| Formula | Symmetry | System | Functional | Remark | net spin moment [μB/atom] |
|---|---|---|---|---|---|
| rhombohedral KNdO₂ | R3̄m | (101̄0) in-plane biaxial strain of +1% | DFT-PBEsol | - | 0.8 |
| orthorhombic VW₃O₈ | Immm | ε = -3.6% along [001], all other strain components zero | DFT-HSE06 | - | 0.1 |
| tetragonal Mn₃CoGa₄ | P4/mmm | - | BEEF-vdW | - | 0.9 |
| tetragonal RuFe₂AlC | P4/mmm | up-up-down spin configuration | DFT-PBEsol | - | 0.1 |
| hexagonal BaSrCo₂O₆ | P6̄m2 | - | DFT-PBEsol | - | 0.2 |
| orthorhombic ordered MnS₀.₂₅Se₀.₇₅ | Amm2 | keeping the Zn₄SSe₃ lattice | DFT-r2SCAN | - | 2.5 |
| rhombohedral NaRhF₆ | R3̄ | - | MVS | - | 0.3 |
| monoclinic BaCuCrF₆ | C2 | - | MGGAC | - | 0.3 |
| tetragonal rutile VO₂ | - | [110]–[001] shear strain: +0.75% | DFT-PBEsol | - | 0.3 |
| trigonal RbMoTeO₆ | P3̄1m | - | DFT-r2SCAN | - | 0.1 |
| Rb2CoF4 | I4/mmm | +2% uniaxial strain along [110] | DFT-HSE06 | - | 0.4 |
| β-Mn₂V₂O₇ | - | (001) in-plane biaxial strain of -0.8% | MN15 | - | 0.9 |
| Co5Ni4 | I4/mmm | +2.25% shear strain between [001] and [110] | DFT-PBEsol | - | 1.2 |
| tetragonal Gd₃S₂F₄ | I4/mmm | +1.5% [001] uniaxial strain | DFT-PBEsol | - | 2.3 |
| trigonal RhCo₅Ni₄ | P3m1 | - | DFT-r2SCAN | - | 1.3 |
| monoclinic NaCuMnSe₂ | Cm | (001) in-plane biaxial strain of -0.8% | DFT-HSE06 | - | 0.0 |
| orthorhombic Pd₂CoNi₄ | Imm2 | - | GAM | - | 0.8 |
| tetragonal ScMnAsO | P4/nmm | udud magnetic order | DFT-HSE06 | - | 0.0 |
| W2FeB2 | P4/mbm | +1% uniaxial strain along [001] | mBEEF | - | 0.4 |
| hexagonal MnFeGe | P6₃/mmc | - | PBEsol+SOC | - | 0.9 |
| rhombohedral VSe₂ | R3m | keeping the TaSe₂ lattice | r2SCAN+D3(BJ) | - | 0.3 |
| rhombohedral PuCo₃ | R3̄m | (0001) in-plane biaxial strain of +1.5% | DFT-PBEsol | doubtful | 0.4 |
| L12 Fe₃Ga | - | - | DFT-r2SCAN | - | 1.8 |
| Pu2O3 | P-3m1 | - | LDA+U | - | 2.0 |